{"compound": "Cs3Ca2HgF9", "space_group": "P-3m1", "method": "r2SCAN", "electron effective mass [m_0]": 1.40}
{"compound": "Rb3Ba2NpSe6", "space_group": "C2/m", "method": "r2SCAN+rVV10", "electron effective mass [m_0]": 6.80}